DFT results

- lead tin telluride (Pb₄Sn₃Te₇) [No. 12], +3% axial strain along [100] at fixed cross-section: PBE (remark: doubtful) effective mass of electrons 0.13 m0
- SnGeBi₄Te₈, isolated sheet, biaxial strain ε_∥ = +1.2%: SevenNet-l3i5 (machine-learned potential) E_strain 1.515 meV/atom, mean normal membrane stress (tension positive) 0.823 N/m